At the DFT (PBEsol) level, Cu substituting for Zn (site 2 of 4) in Cd4Zn4S3Se5 in P3m1 (1 in 12) shows a computed widest gap near the Fermi level of 0.602 eV and a computed gap between filled and empty levels of 0.000 eV. According to hybrid DFT (HSE06), NaBaGaF6 in P312 has a computed widest gap near the Fermi level of 8.431 eV and a computed gap between filled and empty levels of 8.431 eV. According to LC-ωPBE, In3Ga5As7Sb in P1, No. 1 has a computed widest gap near the Fermi level of 4.625 eV and a computed gap between filled and empty levels of 4.625 eV. According to DFT (PBEsol), Ga substituting for Zn (site 5 of 5) in Mg3Zn5S5Te3 in P3m1 (1 in 15) has a computed widest gap near the Fermi level of 0.533 eV and a computed gap between filled and empty levels of 0.000 eV.